1. Cs3RhF7 in #127: r²SCAN m_n* parallel to the (001) plane 29 m0
2. C17H16O2 in #4: r²SCAN+rVV10 Bader volume averaged over C sites 10.0 Å3, Bader volume averaged over H sites 6.2 Å3, Bader volume averaged over O sites 16.6 Å3